Calculated properties

According to r2SCAN+rVV10, the reaction GeH4(g) → GeH3* + H* (dissociative adsorption) at the two atoms of one dimer (bare Si and bare Si) on clean dimer-reconstructed Si(001)-2×1, four dimers per supercell (lateral cell area of 1.18 nm²) has a Ge-Si distance at the transition state (a bond that the reaction forms) of 2.96 Å, a H-Si distance at the transition state (a bond that the reaction forms) of 1.60 Å, a Ge-H distance at the transition state (a bond that the reaction breaks) of 1.81 Å and a lower bound on the transition state's imaginary frequency of 214 cm-1.
At the r²SCAN level, one impact of a neutral 25 eV H atom on adsorbate-free Ru(0001) (perpendicular incidence, nominal impact point 0.1 Å from the topmost Ru, incidence axis 0.10 Å from Ru in the top layer and 1.48 Å from Ru 2.0 Å below that layer, T_s = 0 K, evaluated at the projectile's force maximum) (remark: not checked against measurements; the pseudopotentials make the closest collision's repulsion too high; one trajectory, not a mean; leaves out the loss to the electrons, which may be larger) shows a potential energy (relative to the slab at rest and the projectile far away) of 24.67 eV.
According to r2SCAN on r2SCAN+rVV10 geometries, an F atom (in F5W; bonded to W; F-W 1.92 Å) of the adsorbed product of the step N-H* + WF6 → N-WF5* + HF on NH2/NH-terminated β-Si3N4(0001) with 6.0 NH2 nm⁻² and 6.0 NH nm⁻² (coverage 0.67 × 10¹⁴ cm⁻²) (remark: the product may have lower forms; less sure, as electrons probably drifted into a level that the hole pulls down) has a Bader charge of F (with the core hole, counting its charge) of 0.04 e and an adsorbate's gain of Bader electrons with the core hole (which overstates the charge transfer) of 0.36.
At the a mean-field microkinetic model on RPBE//rev-vdW-DF2 (worse than guessing on published processes) level, thermal atomic layer deposition of TiSi on the silicon-terminated TiSi(210) surface (lattice parameters b < c < a) using TiCl4 followed by Si2H6 (doses: 10 Pa for 2 s then 100 Pa for 10 s, with 5 s purges) (remark: this model missed its lab check; some by-products' volatility is assumed; no growth of TiSi; that may be false, as this functional puts deposition too far uphill; the amount may depend on the film's assumed reach) shows a net Si growth per cycle (400 °C) of 0.00 atoms/nm² and a net Ti growth per cycle (400 °C) of 0.00 atoms/nm².
At the r2SCAN+rVV10 level, a 5-atom Cu cluster on bare hexagonal La2O3(0001) (lowest-energy 2D structure, lying flat) shows a shortest Cu-Cu distance within the cluster of 2.34 Å, a shortest distance to a surface O atom of 1.96 Å, a net Bader charge on the cluster of 0.04 e, a net Hirshfeld spin moment on the cluster of 0.6 μB and an adhesion energy against the free cluster frozen in this shape (positive if bound) of 4.38 eV.
According to a mean-field microkinetic model on r2SCAN+rVV10//rev-vdW-DF2 (worse than guessing on published processes), thermal ALD of Mo on Mo(110) from MoH2(EtCp)2, then O2, then CH3OH (doses: 10 Pa for 2 s then 100 Pa for 10 s then 100 Pa for 10 s, with 5 s purges) (remark: this model missed its lab check; the precursor already loosens a ligand as it lands; the model has no sink for the precursor's carbon, so any that stays limits growth; saturation is unsure, as dense layers rebuild the surface; self-limited growth; not yet steady) has a net Mo growth per cycle (200 °C) of 0.22 atoms/nm².
According to r2SCAN+rVV10//rev-vdW-DF2, the reaction cyclo[CCHCH(O)CH2CH2CH]* + O* → cyclo[CCCH2CH2CH(O)CH]* + OH* on W(110) (remark: not checked against measurements) has a reaction energy (each species adsorbed separately) of 0.33 eV.
According to PBEsol on HSE06 geometries, the nitrogen vacancy neighboring the silicon vacancy in sinoite (Si2N2O) (charge 0, spin 1/2, about C1 symmetry, nucleus: Si with 1 O at 1.63 Å and 3 N at 1.72 to 1.73 Å, 3.71 Å from the atom with the most spin) (remark: the isotropic part lacks core polarization) has an isotropic ²⁹Si hyperfine coupling a of 1.86 MHz and an axial ²⁹Si hyperfine coupling b (A∥ = a + 2b) of -0.26 MHz.
At the B2GP-PLYP-D3(BJ)//ωB97X-D3(BJ) level, the gas-phase DEA reaction Si2H5Cl + e⁻ → SiH3SiHCl + H⁻ (parent molecule: chlorodisilane) (remark: not checked against measurements) shows a thermochemical threshold energy at 0 K of 3.16 eV.
At the r2SCAN ΔSCF on r2SCAN+rVV10 geometries level, a C atom (bonded to 3 H and C; 1.8 Å above the adsorbate-free surface's top heavy atom) of intact adsorbed Hf(MeCp)2Me(OMe) on surface of dried amorphous SiO2, with exposed Si atoms under strain and 1.4 free OH per square nanometre (coverage 0.69 × 10¹⁴ cm⁻²) (remark: not checked against measurements; one small patch, and a learned potential made the glass; the surface is metastable, as it has a lower form) shows a core-level C 1s binding-energy shift (relative to C bonded to 3 H and C in gaseous Hf(MeCp)2Me(OMe)) of -0.08 eV, an initial-state part of the C 1s shift (relative to C bonded to 3 H and C in gaseous Hf(MeCp)2Me(OMe)) of 0.59 eV and a final-state (screening) part of the C 1s shift (relative to C bonded to 3 H and C in gaseous Hf(MeCp)2Me(OMe)) of -0.67 eV.
At the r2SCAN ΔSCF on HSE06 geometries level, a Si atom (bonded to 3 Si at 2.35 to 2.39 Å; 0.0 Å from the defect's centre; 0.3 Å into the Si from the Si/SiO2 interface at the channel's upper face) at a Si dangling bond (backed by three Si) (charge -1; 0.3 Å into the Si from the Si/SiO2 interface at the channel's upper face) in a stack of Al-doped HfO2/SiO2 on Si(001) (remark: atoms' shifts narrowly missed their lab check; one small model of the interface; the frozen core made Si's shifts 12% too large in test molecules) shows a core-level Si 2p binding-energy shift (relative to the same atom without the defect) of -1.44 eV.
At the ωB97M-V//PBE0-D3(BJ) level, gaseous Mo(PF3)4 shows a ground-state spin multiplicity of 1.
According to rev-vdW-DF2, solid Zr(C17H29)(C7H7) (C17H29 has SMILES CC(C)c1c[c-](C(C)C)c(C(C)C)c1C(C)C, C7H7 has SMILES C1=CC=C[CH-]C=C1) (molecular crystal, space group P21/c, 4 formula units per primitive cell) has a mean Zr-C bond length of 2.425 Å, a shortest intermolecular C-H contact of 2.65 Å, a shortest intermolecular H-H contact of 2.12 Å and a shortest intermolecular C-C contact of 3.56 Å.
According to optB88-vdW//rev-vdW-DF2, the CCHCHCHC adsorbate on Cu(111) (remark: the same calculation in rev-vdW-DF2 missed its lab check) has a formation energy (against CH4(g) and H2(g)) of 7.56 eV.
At the r2SCAN+rVV10 level, a free-standing (11-20) film of 11 cation layers cut from wurtzite (P63mc) GaN (bare) (remark: not checked against measurements) shows an effective coordination number in cation layer 1 (counted from the surface, mean of both faces) of 3.0, an effective coordination number in cation layer 2 (counted from the surface, mean of both faces) of 4.0, an effective coordination number in cation layer 3 (counted from the surface, mean of both faces) of 4.0, an effective coordination number in cation layer 4 (counted from the surface, mean of both faces) of 4.0, an effective coordination number in cation layer 5 (counted from the surface, mean of both faces) of 4.0 and an effective coordination number in cation layer 6 (counted from the surface, mean of both faces) of 4.0.
At the binary-encounter-Bethe (BEB) theory on Hartree-Fock orbitals with an ωB97M-V threshold level, gaseous Sc(MeCp)2 (name: bis(methylcyclopentadienyl)scandium) (remark: not checked against measurements; Hartree-Fock's electronic state may differ from DFT's) shows a total electron-impact ionization cross section at 50 eV of 29.8 Å², a total electron-impact ionization cross section at 70 eV of 31.3 Å², a total electron-impact ionization cross section at 100 eV of 30.3 Å², a total electron-impact ionization cross section at 200 eV of 23.9 Å², a total electron-impact ionization cross section at 500 eV of 14.0 Å² and a total electron-impact ionization cross section at 1000 eV of 8.46 Å².
At the PBE0-D3(BJ)//ωB97X-D3(BJ) level, the splitting of a free SbCl2I molecule into neutral SbClI and Cl fragments (remark: not checked against measurements) shows a bond dissociation energy at 0 K of 3.27 eV.
At the TASK level, V_O near the a-HfO2/a-InGa3Zn2O8 interface (0.7 Å deep in a-InGa3Zn2O8, measured from interface 2) (remark: one site in one model; shallow levels aren't counted; a lower structure may be missing) shows a stable charge across the gap of amorphous InGa3Zn2O8 of 2 e.
At the ωB97X-D3(BJ) level, gaseous Sn(tBu)(NMe2)3⁺ (doublet, cation of: (tert-butyl)tris(dimethylamido)tin) shows a Sn-C distance (center to ligand) of 2.138 Å, a shortest Sn-N distance (center to ligand) of 1.974 Å, a longest Sn-N distance (center to ligand) of 2.219 Å, a smallest C-Sn-N angle of 103 degrees, a largest C-Sn-N angle of 123 degrees and a smallest N-Sn-N angle of 95 degrees.
According to LC-ωPBE-D3(BJ)/SMD//B3LYP-D4, the aqueous cleavage of the Si-O bond of Si(OSi(OH)3)2F-OSi(OH)3 (a cluster model of SiO2) by F⁻ (1 M etchant, 3 more waters treated explicitly, associative channel) (remark: this method missed its lab check; the change with temperature is unreliable) has a log10 of the Eyring rate per bond in s⁻¹ (80 °C, 1 mol/L of etchant) of 1.6.
According to harmonic transition-state theory on rev-vdW-DF2, cleavage of hydrogen from surface-bound CH3CH, with CH2CH and H both staying adsorbed, on CoSi2(111) terminated by silicon (remark: this method missed its lab check on barriers) has a log10 of the forward rate constant in s⁻¹ (200 °C) of 2.2, a log10 of the forward rate constant in s⁻¹ (300 °C) of 4.0, a log10 of the forward rate constant in s⁻¹ (400 °C) of 5.3 and a log10 of the backward rate constant in s⁻¹ (300 °C, per site at unit coverages) of 3.6.
According to r²SCAN, an O atom (bonded to 1 In, 1 Ga and 1 Zn; to 2 In, 1 Ga and 1 Zn without the defect; 2.54 Å from the defect) at an O vacancy holding two H (charge +2; as one H on metal and a hydroxyl; the missing O was bonded to 2 In and 1 Zn; nearest metals In at 2.0 Å, In at 2.3 Å, Zn at 2.7 Å, Ga at 3.4 Å and Ga at 3.6 Å) in InGaZnO4 with an amorphous structure (remark: such values missed their lab check; a learned potential made the glass; the structure isn't a minimum in HSE06) has a quadrupole coupling C_Q of ¹⁷O of 3.93 MHz and a field-gradient asymmetry η of 0.26.
According to PBEsol, an O vacancy in an orthorhombic-phase Hf0.5Zr0.5O2 stack with TiN(111) top and bottom electrodes and an additional 5.6 O atoms/nm² (1.5 Å from the terminating plane of the electrode at interface 1, local bonding 2 Hf + 3 Ti, density per area 6.3×10¹³ cm⁻²) (remark: one site in one model; the defect moves or rebonds away from this site; the oxide holds a little charge at the Fermi level; only its sign was checked against measurements) has a shift of the electron barrier (positive if the effective work function rises) of 0.09 eV.
According to rev-vdW-DF2//r2SCAN+rVV10, the reaction Br* + H* → HBr(g) (recombinative desorption) at two bonded surface atoms (Ge-Br and Ge-H) on H/Ge(110) surface, H-covered everywhere but the reaction site (lateral cell area of 1.36 nm²) (remark: r2SCAN+rVV10 missed its lab check on barriers) has an activation barrier of 1.68 eV, a reverse barrier (from the adsorbed products) of 0.07 eV and an overall barrier (largest rise from any state to a later one, desorption included) of 1.87 eV.